DFT results

BLYP gives CsKSiF6 [F-43m] a CBM effective mass of 0.56 m0.